Task: estimate the r²SCAN result for a Zn atom (bonded to 4 O; 3.70 Å from the defect) at an O vacancy with one H 2.7 Å away (charge -1; as H on metal; the missing O was bonded to 1 In and 3 Zn; the metals nearest to the vacant site are Zn at 1.6 Å, Zn at 1.8 Å, In at 2.0 Å, Zn at 2.2 Å and Zn at 3.1 Å) in amorphous phase of In-Ga-Zn-O with 5:1:6 cation stoichiometry (remark: not checked against measurements; a learned potential made the glass; it may ionize in a larger cell; metals trap two of the electrons, and in HSE06 such forms are almost never as stable as charge +1; without the cell's charged background, about 0.2 eV higher per unit of positive charge; with the core hole its sign may differ).
Answer: Zn 1s binding energy shift in the initial-state approximation, relative to the Zn mean in the pristine film 0.01 eV and defect-induced initial-state shift in the Zn 1s binding energy of the same atom -0.14 eV